optB88-vdW//rev-vdW-DF2 run on the reaction SiH2F2* → SiH2F* + F* on Si-terminated tetragonal WSi2(112) (remark: not checked against measurements) finished: ΔrE for separately adsorbed species = -0.95 eV
r²SCAN ΔSCF run on low-density amorphous structure of InGaZnO4 at 4.75 grams per cubic centimetre, O atom (neighbours Ga at 1.85 Å (which has 4 O), Zn at 2.00 Å (4 O), In at 2.11 Å (5 O)), quenched sample no. 1, free of defects (remark: not checked against measurements; a learned potential made the glass) finished: O 1s core-level shift (CLS) from the mean O binding energy in the pristine film = -0.11 eV
DD-RSH-CAM run on diamond-cubic Ge (space group Fd-3m), K on Ge's site (remark: a further charge may be stable; this method missed its lab check) finished: most positive stable charge state = 0.00 e
PBEsol on r²SCAN+rVV10 geometries run on freestanding (110)-oriented film of rocksalt ZnO (Fm-3m, 3 cation layers thick), without adsorbed species (remark: not checked against measurements) finished: energy of the crystal that it was cut from relative to the bulk wurtzite (P63mc) phase = 226.5 meV per cation
HISS run on wurtzite gallium nitride, fluorine interstitial (F_i), total spin moment of 0 μB in the +1 charge state and 1 μB in the 0 charge state (remark: a lower electronic state was found; one charge is never the lowest (negative U); such values missed their lab check) finished: reorganization energy in charge state +1, from the optimized geometry of charge state 0 = 2.08 eV
optB88-vdW on rev-vdW-DF2 geometries run on hydroxylated (0001) surface of α-Al2O3 with a bridging OH coverage of 15.3 per nm², ordered monolayer of the silanetriol C11H26O3Si (O-H* + R-Si(OH)3 → O-Si(OH)2R* + H2O, R = undecyl), molecular coverage 3.41 nm⁻², 2 per periodic cell (remark: not checked against measurements; the silanes aren't cross-linked) finished: grafting energy per molecule from the vapour onto the ungrafted surface (favourable when negative) = -1.67 eV
optB88-vdW//rev-vdW-DF2 run on the reaction CH3OH* → CH3* + OH* on Rh(111) (remark: not checked against measurements) finished: ΔrE for separately adsorbed species = -0.08 eV
r²SCAN run on cubic yttrium oxide, silicon-on-yttrium substitution (Si_Y), charge -1, C1 symmetry, local vibrational mode: the highest of 3 (remark: its lab check passed, but had no case like this) finished: ²⁸Si→³⁰Si isotope shift of the harmonic frequency for the defect's Si atom = -9.5 cm-1
RPBE//rev-vdW-DF2 run on Sc(CH3NC(CH3)NCH2)(Me-amd)2 adsorbed on Sc/Si-terminated ScSi(010) (axes c < a < b), Me-amd: N,N'-dimethylacetamidinate (remark: the same calculation in rev-vdW-DF2 missed its lab check; the program warned about an electronic state) finished: ΔEf [Sc(s), CH4(g), NH3(g), H2(g) reference] = 12.39 eV
r²SCAN+rVV10 run on Hf(NEtMe)4 adsorbed on hydroxylated hexagonal La2O3(0001), with 10.0 OH per nm², adsorbed as the whole molecule, 0.83 per square nanometre (remark: one of several forms of this termination; the surface is metastable, as it has a lower form; a bond of the surface opens) finished: net QTAIM charge of the adsorbate = -0.05 e, adsorption-induced vacuum level shift = 0.76 eV
r²SCAN ΔSCF on r²SCAN+rVV10 geometries run on α-cristobalite SiO2(101) with 4.9 Q³ silanols/nm², surface O atom (bonded to Si; accepting an H bond from N, accepting 2 H bonds from O; level with the adsorbate-free surface's top heavy atom) beside reacted N,N'-diisopropyl-N'',N''-dimethylguanidine (turned into C9H22N3 (with H from the slab, with no bond to the surface)), areal coverage of 0.61 per square nanometer (remark: its lab check passed, but had no case like this; other products may be lower) finished: O 1s core-electron binding energy (CEBE) from the adsorbate-free substrate's vacuum level on a scale anchored to one measured line = 535.41 eV, XPS chemical shift of O 1s from the substrate component = -2.56 eV, O 1s XPS shift due to initial-state effects, measured from the substrate's own peak = -1.86 eV, O 1s core-level shift from the substrate line (final-state part only) = -0.70 eV
HSE06 on r²SCAN+rVV10 geometries run on polar orthorhombic (Pca21) ZrO2 with Al on 6.25% of the cation sites and compensating vacancies on 1.56% of the O sites, (001) film at +2% biaxial strain, one quasi-random Zr30Al2O63 cell, lowest unconstrained path found for polarization reversal in 32 formula units (remark: the polar phase is strongly distorted) finished: calculated energy gap (at the transition state) = 5.2 eV
CCSD(T)//PBE0-D3(BJ) run on the gas-phase reaction SiH(NMe2)3 + H2O → SiH(NMe2)2(OH) + HNMe2 (remark: not checked against measurements; the barrier from the reactants' complex may be much higher) finished: enthalpy of activation at 298 K (one step, relative to separated reactants) = 69.8 kJ mol⁻¹
ωB97M-V//ωB97X-D3(BJ) run on gas-phase dissociation InMe2(OiPr)⁻ → InMe(OiPr)⁻ + CH3 (remark: not checked against measurements) finished: D(0 K) = 1.42 eV
B3LYP-D4/C-PCM run on first transition state in the aqueous cleavage of the Si-Si bond of Si(SiH3)(OH)2-SiH3 (a cluster model of silicon) by HF2⁻ with NH4⁺, 3 further explicit waters, etchant at 1 mol/L, its parts already together, associative path; at this point: Si-F forms finished: silicon–silicon separation along the bond to the leaving group = 2.350 Å, magnitude of the imaginary vibrational frequency = 62 cm-1, forming Si–F bond distance = 2.627 Å, entering group–reaction centre–leaving group angle = 78 degrees
HSE06-D3//r²SCAN+rVV10 run on SiH4 adsorbed on β-Si3N4(0001) with 6.0 F and 6.0 NH per nm², coverage 0.67 per nm², intact (remark: not checked against measurements) finished: adsorption energy E_ads (negative = exothermic) = -0.31 eV
r²SCAN with semicore states run on amorphous 1:2:1 indium-gallium-zinc oxide, O atom (bonded to 1 In and 2 Ga at 1.84 to 2.13 Å), quenched sample no. 2, free of defects (remark: such values missed their lab check; a learned potential made the glass) finished: ¹⁷O quadrupole coupling constant (C_Q) = 4.36 MHz
PBE0-D3(BJ)//ωB97X-D3(BJ) run on gas-phase dissociative ionization e⁻ + SiHMeCl2 → SiHMeCl⁺ + Cl + 2 e⁻ (remark: not checked against measurements) finished: thermochemical reaction threshold ΔE(0 K) = 12.04 eV
ωB97M-V/SMD//B3LYP-D4 with no outer waters run on aqueous conversion of [Hg(C2H7NO)(H2O)3]²⁺ (roughly trigonal bipyramidal, singlet, ligand bound by 1 alcohol OH and 1 amine N, protonated at coordinated alcohol O) to [Hg(C2H7NO)(H2O)2]²⁺ (seesaw, singlet, ligand bound by 1 alcohol OH and 1 amine N, protonated at coordinated alcohol O), balanced by liquid water; ligand, in any protonation state: ethanolamine (remark: not checked against measurements) finished: standard Gibbs energy difference (products − reactants) at 25 °C = 0.6 kJ mol⁻¹
rev-vdW-DF2 run on RhCl3* + AlI2* -> AlClI2* + RhCl2* on Al/Rh-terminated RhAl (110) (remark: close to its periodic image, so may depend on the cell's size) finished: dTS(Rh-Cl), breaking bond = 2.77 Å, d(Cl–Al) at the transition state for the incipient bond = 3.40 Å, magnitude of the TS imaginary frequency with the slab atoms held fixed = 118 cm-1, net charge on the adsorbate at the saddle point (Bader partitioning) = -0.96 e, ΔZPE‡ (forward) = 0.00 eV
r²SCAN run on layered hexagonal AlN (constrained planar) with 8.33% of the cations replaced by In in complete columns along the c axis, fully relaxed Al44In4N48 supercell (remark: not checked against measurements) finished: a = 3.324 Å, lattice constant c = 4.250 Å
r²SCAN ΔSCF on r²SCAN+rVV10 geometries run on clean (110) surface of tungsten, C atom (in C2H6Al; bonded to 3 H and Al) of reacted AlMe2Cl (split into C2H6Al (on W) and Cl (on W)), areal coverage of 0.88 per square nanometer (remark: not checked against measurements; other products may be lower) finished: ΔEB(C 1s) relative to C bound to 3 H and Al in gaseous Me2AlCl, after adding the work function Φ of the adsorbate-free surface = -1.79 eV, initial-state part of the C 1s shift (relative to C bonded to 3 H and Al in gaseous AlMe2Cl, after adding the adsorbate-free surface's work function) = 0.32 eV, final-state (screening) part of the C 1s shift (relative to C bonded to 3 H and Al in gaseous AlMe2Cl, after adding the adsorbate-free surface's work function) = -2.11 eV
r²SCAN-D4//ωB97X-D3(BJ) run on gas-phase reaction e + SnCl4(OH2) → H2O⁺ + SnCl4 + 2e (remark: not checked against measurements) finished: thermochemical reaction threshold ΔE(0 K) = 12.66 eV
LC-ωPBE-D3(BJ)/SMD//B3LYP-D4 run on the aqueous cleavage of the Si-O bond of Si(NHSiH3)2(OH)-OSiH3 (a cluster model of silicon oxynitride) by OH⁻, 3 further explicit waters, etchant at 1 mol/L, associative path (remark: this method missed its lab check; the change with temperature is unreliable) finished: log10 k (Eyring, per bond, k in s⁻¹, 80 °C, 1 M etchant) = 4.4
harmonic transition-state theory on optB88-vdW//rev-vdW-DF2 run on NBN* dissociation to BN* + N* at the (10-15) surface of ruthenium (remark: the same calculation in rev-vdW-DF2 missed its lab check on barriers; the barrier may be too low, as DFT didn't follow the whole path) finished: log10 of the rate constant of the forward reaction in s⁻¹ at 200 °C = 0.5, log10 of the rate constant of the forward reaction in s⁻¹ at 300 °C = 2.7, log10 of the rate constant of the forward reaction in s⁻¹ at 400 °C = 4.2, log10 of the backward rate constant in site⁻¹ s⁻¹ at 300 °C and unit coverages = -2.5
LDA run on Ba-alloyed SrTiO3 perovskite with 1 Ba on the Sr sublattice per 4 formula units, (111) film at -2% biaxial strain, space group Pm, pseudocubic axes a ≤ b ≤ c (remark: not checked against measurements; functionals disagree on how polar it is; for one orientation of the dopants; the cell is polar, so this may be a frozen ferroelectric's response; omits the quantum motion that keeps real SrTiO3 non-polar; includes local shifts around the defects) finished: point-charge polarization with formal ionic charges = 3.3 μC/cm2
PBE0-D3(BJ) run on gaseous Cu(hfac)(PH3), hfac: hexafluoroacetylacetonato finished: dipole moment of the molecule, μ = 5.56 D, orbital energy of the HOMO = -6.98 eV, calculated E_LUMO − E_HOMO = 4.78 eV, zero-point energy (ZPE) = 247.6 kJ mol⁻¹, molar entropy under standard conditions of pressure, 298 K = 563 J/(mol K), strongest infrared absorption peak, harmonic wavenumber = 1191 cm-1
RPBE ΔSCF on r²SCAN+rVV10 geometries run on clean (110) surface of molybdenum, surface Mo atom (bonded to 10 Mo, and to C of the adsorbate; level with the adsorbate-free surface's top heavy atom; one of 3 alike) beside the adsorbed product of the step NMe2* → NMe* + CH3* (earlier: NMe2 is adsorbed alone), areal coverage of 0.89 per square nanometer (remark: its lab check passed, but had no case like this; the product may have lower forms) finished: Fermi-referenced Mo 3d5/2 XPS binding energy calibrated to a single measured peak = 227.73 eV, XPS chemical shift of Mo 3d5/2 from the substrate component = -0.16 eV
optB88-vdW//r²SCAN+rVV10 run on bare Cu(111), aniline adsorbed, 0.88 nm² cell (remark: not checked against measurements) finished: adsorption energy for molecular (undissociated) adsorption, negative if favorable = -0.96 eV
r²SCAN run on amorphous 5:1:3 indium-gallium-zinc oxide, Zn atom (bonded to 4 O; 3.38 Å from the defect) at interstitial H (charge +1; as a hydroxyl; nearest metals Ga at 2.4 Å, Zn at 2.5 Å, Zn at 2.6 Å, Zn at 3.1 Å and Ga at 3.2 Å) (remark: such values missed their lab check; a learned potential made the glass; includes a lasting rearrangement of the glass) finished: ⁶⁷Zn quadrupolar coupling constant C_Q = 27.1 MHz, EFG asymmetry parameter η = 0.55
rev-vdW-DF2 run on loss of one H atom from adsorbed CH3CH2CHC to the surface, forming CH3CHCHC* and H*, on Si-terminated TiSi2 (C54) (111) finished: dTS(C-H), breaking bond = 1.88 Å, magnitude of the TS imaginary frequency with the slab atoms held fixed = 62 cm-1, net charge on the adsorbate at the saddle point (Bader partitioning) = -2.12 e, ΔZPE‡ (forward) = -0.13 eV
scalar-relativistic r²SCAN run on an isolated pair of neutral K and Zr atoms, lowest electronic state found, spin-unrestricted finished: S² expectation value at an internuclear distance of 2 Å = 3.79, S² expectation value at an internuclear distance of 2.2 Å = 3.80, S² expectation value at an internuclear distance of 2.4 Å = 3.81, S² expectation value at an internuclear distance of 2.6 Å = 3.82, S² expectation value at an internuclear distance of 2.8 Å = 3.83